DFT results

[r2SCAN ΔSCF on r2SCAN+rVV10 geometries] AlN(10-10), with one NH2 on each top Al and one H on each top N, C atom (in CH6AlN2; bonded to 3 H and Al) of the adsorbed product of the step N-AlMe2* + N2H4 → N-AlMe(NHNH2)* + CH4 (earlier: AlMe3 monomer binds at N-H and loses Me as CH4), coverage 1.08 per nm² (remark: not checked against measurements; the product may have lower forms): C 1s BE shift from the vapor-phase AlMe3 value for C with bonds to 3 H and Al = -1.62 eV, initial-state term of the carbon 1s core-level shift (CLS), taking carbon bonded to 3 H and Al in an isolated Al(CH₃)₃ molecule as zero = -0.34 eV, ΔEFS for C 1s relative to C bonded to 3 H and Al in gaseous AlMe3 = -1.28 eV
[r2SCAN with HSE06 band edges] InAlP2 (P-4m2), Ni_i center (remark: a lower state may be missing; less sure for a partly filled d or f shell): (1+/0) charge transition level above the VBM = 0.70 eV, donor ionization energy (1+/0) = 1.57 eV